Simulation summary

* HfGeSi2O8 (C222): r²SCAN HfSiO4–GeSiO4 mixing energy (I-4m2 endmembers as reference) 38.60 meV/atom